Computed values

At the DFT (r2SCAN) level, Pd₅GeSi (P4/mmm, #123) shows an energy of formation of -0.52 eV/atom. At the DFT (r2SCAN) level, RuV₃S₆ (ruthenium vanadium sulfide) (P6₃22, #182) shows an energy of formation of -1.01 eV/atom.